TiCr2NbO8 in C222; PBEsol; volume per atom: 11.3 Å3/atom